Task: estimate the optB88-vdW result for orthorhombic Ba3SrPBr5 in Imm2 (remark: doubtful: it includes the strain energy of another functional's geometry).
Answer: E_mix (ref. Sr4PBr5 and Ba4PBr5, both C2/m) -16.27 meV atom⁻¹

Q: What does GGA-PBEsol give for orthorhombic Ba2Sr2PBr5 in Immm (remark: doubtful: the cell and its end members may not have kept one structure)?
A: The E_mix (ref. Sr4PBr5 and Ba4PBr5, both C2/m) is -12.90 meV atom⁻¹.